DFT results

DFT-r2SCAN run on In₄Ni [Pm3̄m] finished: calculated density = 7.045 g/cm³, average nearest-neighbor distance ⟨dNN⟩ = 2.686 Å, length of lattice vector a = 4.961 Å, ⟨dNN⟩ (Ni site, 6-fold coordination) = 2.480 Å
HSEsol run on Eu2Rh4AsP3 [Amm2] finished: spin polarization near the Fermi level = 20.40 %, highest spin moment of any atom = 6.874 μ_B
r2SCAN+D3(BJ)-ATM run on Al₂Mo₃Ti₂Ta [C2] finished: heat of formation = -0.26 eV/atom
DFT-r2SCAN run on BaAg2HfSe3S [P1] finished: softest optical mode frequency at q = 0 (negative if unstable) = 22.44 1/cm, ε∞ (isotropic average) = 6.327, polarization-averaged long-wavelength refractive index = 2.515
r2SCAN+SOC run on Bi₂SrS₆ [P3̄1m] finished: average volume per atom = 28.2 A^3/atom
DFT-PBEsol run on La2Ni8AlSi [Immm] finished: softest optical mode frequency at q = 0 (negative if unstable) = 75.31 1/cm
DFT-HSE06 run on Ta₂AlLuO₈ [Imm2] finished: calculated density = 8.271 g/cm³, average nearest-neighbor distance ⟨dNN⟩ = 1.967 Å, length of lattice vector a = 6.626 Å, b lattice parameter = 6.727 Å, cell length c = 6.232 Å, ⟨dNN⟩ (Lu site, 6-fold coordination) = 2.170 Å
r2SCAN+D3(BJ)-ATM run on Sc₄SbTe₄ [C2/m], -1% strain applied along the [001] axis finished: average volume per atom = 27.4 A^3/atom
PET-OMAD-S (machine-learned potential) run on InGaAl3N5 [R3m] finished: bulk elastic modulus = 176 GPa
MACE-MPA-0+D3(BJ) (machine-learned potential) run on Ga₃In₃SeS₂Te₃ [P1] finished: softest optical mode frequency at q = 0 (negative if unstable) = 43.41 1/cm
EAM (force field) run on Pt₄Ti [I4/m] finished: GH = 50.12 GPa, modulus of elasticity (Hill average) = 140.5 GPa, c11 = 293.7 GPa, c12 = 203.8 GPa, c13 = 214.4 GPa, c33 = 279.4 GPa
AM05 run on NiCoZrSi₂ [I4̄m2], +2% strain applied along the [001] axis finished: average volume per atom = 13.3 A^3/atom